## Co6MgAsP3 (P-6m2)
GGA-PBEsol results
density of states N(E) averaged over approximately E_F ± 0.4 eV: 0.612 states/eV per atom